Calculated properties

PBEsol+U+D3(BJ)-ATM predicts that LuScCu2O2S2 in P4mm has a me* of 0.34 mₑ. PBEsol+U gives triclinic ZnGa2S2Te2 in P1 a me* of 0.16 mₑ.